DFT results

Compound	Space group	Case	Functional	Remark	Result
Ga5Al3N7P	P3m1	gallium-site iron (FeGa) (site 2 of 5), 20% Fe doping	r2SCAN meta-GGA	doubtful: the moment doesn't fit the electron count, so bands are partly filled on this k-mesh	total spin moment ms of the cell 4.403 Bohr magnetons; largest local magnetic moment (spin contribution) 3.811 Bohr magnetons
Cs2K2ZnBiSb	R3m	-	HSE06 hybrid DFT	-	mh* (harmonic average over directions) 1.272 m_0; formation energy referenced to the R-3m phases of Cs2K2ZnSb2 and Cs2K2ZnBi2 0.831 meV/atom